Crystal & Space group & Functional & Energy of formation [eV per atom] & lab value \\
\hline
B1 N6 P3 & P1 & DFT-r2SCAN & -0.55 & - \\
cotunnite (PbCl$_{2}$) & Pnma & HSEsol & -1.24 & formation enthalpy = -85.9 kcal/mol (single crystal, 298 K, emf) \\
Br3 I2 Nb1 & P6$_{3}$/mmc & optB86b-vdW & -0.61 & - \\
As3 Bi1 Rb4 & C222$_{1}$ & r2SCAN+rVV10 & -0.54 & - \\